Simulation summary

According to PBEsol (partly with r²SCAN force constants) + T-matrix and Boltzmann transport, In$_{C}$ in 3C-carborundum (1 × 10^20 defects per cm^3, each with charge +1 and 2 unpaired electrons, no phonon scattering by free carriers) (remark: the same calculation in r2SCAN missed its lab check on dopants that give free carriers; the defect's scattering is probably a little low; leaves out scattering by the defect's spin or reorientation; may not be converged in the phonon mesh; rough, as its electronic state depends on the k-points) has a κ$_{lat}$(200 K) of 160 W/mK, a κ$_{lat}$(400 K) of 111 W/mK and a κ$_{lat}$(600 K) of 86.2 W/mK.